DFT results

Calculations on CrC6O6 [#62] with rev-vdW-DF2 yield a calculated least direct gap of 3.51 eV.
Calculations on Na2Te [#225] with HSE06 yield a calculated least direct gap of 2.88 eV.
With HSE06+D3, we obtain for CuH [#186] a calculated least direct gap of 2.37 eV.
With PBE+U, we obtain for ilmenite NiTiO3 [#148] a calculated least direct gap of 3.19 eV.